First-principles data

r2SCAN+rVV10 predicts that monoclinic La4BiSeS2 (space group P2/m, no. 10) has a bare plasma frequency ωpl of 2.75 eV, a root mean square (RMS) electron velocity on the Fermi surface of 4.46 ×10⁵ m/s, a ρ0λ product of 30.1 ×10⁻¹⁶ Ω m², a plasma frequency along the direction where it is lowest of 2.40 eV, a largest principal plasma frequency of 3.08 eV and a resistivity–mean free path product along the best axis of 24.6 ×10⁻¹⁶ Ω m².

DFT-r2SCAN predicts that Ni2InSn (space group Pmmn) has a bare plasma frequency ωpl of 6.69 eV, a root mean square (RMS) electron velocity on the Fermi surface of 8.04 ×10⁵ m/s, a ρ0λ product of 9.14 ×10⁻¹⁶ Ω m², a plasma frequency along the direction where it is lowest of 5.20 eV, a largest principal plasma frequency of 7.64 eV and a resistivity–mean free path product along the best axis of 7.01 ×10⁻¹⁶ Ω m².

DFT-r2SCAN predicts that orthorhombic Ti3Ta3Pt2 (space group Pmm2, no. 25) has a bare plasma frequency ωpl of 3.05 eV, a root mean square (RMS) electron velocity on the Fermi surface of 3.67 ×10⁵ m/s, a ρ0λ product of 21.0 ×10⁻¹⁶ Ω m², a plasma frequency along the direction where it is lowest of 2.91 eV, a largest principal plasma frequency of 3.13 eV and a resistivity–mean free path product along the best axis of 18.6 ×10⁻¹⁶ Ω m².

DFT-r2SCAN predicts that tetragonal LaNiBN (space group P4/nmm, no. 129) has a bare plasma frequency ωpl of 4.60 eV, a root mean square (RMS) electron velocity on the Fermi surface of 4.82 ×10⁵ m/s, a ρ0λ product of 12.3 ×10⁻¹⁶ Ω m², a plasma frequency along the direction where it is lowest of 3.70 eV, a largest principal plasma frequency of 4.99 eV and a resistivity–mean free path product along the best axis of 10.3 ×10⁻¹⁶ Ω m².

DFT-r2SCAN predicts that tetragonal Zr4MoRu3 (space group P4/mmm, no. 123) has a bare plasma frequency ωpl of 4.91 eV, a root mean square (RMS) electron velocity on the Fermi surface of 5.73 ×10⁵ m/s, a ρ0λ product of 12.7 ×10⁻¹⁶ Ω m², a plasma frequency along the direction where it is lowest of 3.98 eV, a largest principal plasma frequency of 5.32 eV and a resistivity–mean free path product along the best axis of 10.5 ×10⁻¹⁶ Ω m².

DFT-r2SCAN gives orthorhombic SrIn4Ge2 (space group Cmmm, no. 65) a bare plasma frequency ωpl of 5.44 eV, a root mean square (RMS) electron velocity on the Fermi surface of 7.89 ×10⁵ m/s, a ρ0λ product of 14.0 ×10⁻¹⁶ Ω m², a plasma frequency along the direction where it is lowest of 4.93 eV, a largest principal plasma frequency of 6.28 eV and a resistivity–mean free path product along the best axis of 10.3 ×10⁻¹⁶ Ω m².

DFT-r2SCAN gives cubic Mn2WAl (space group Fm-3m, no. 225) a bare plasma frequency ωpl of 3.32 eV, a root mean square (RMS) electron velocity on the Fermi surface of 3.96 ×10⁵ m/s, a ρ0λ product of 18.6 ×10⁻¹⁶ Ω m² and a transport spin polarization of 43 %.

DFT-r2SCAN gives tetragonal CaZnAs2 (space group P4/nmm, no. 129) a bare plasma frequency ωpl of 4.74 eV, a root mean square (RMS) electron velocity on the Fermi surface of 9.29 ×10⁵ m/s, a ρ0λ product of 29.4 ×10⁻¹⁶ Ω m², a plasma frequency along the direction where it is lowest of 0.61 eV, a largest principal plasma frequency of 5.79 eV and a resistivity–mean free path product along the best axis of 20.4 ×10⁻¹⁶ Ω m².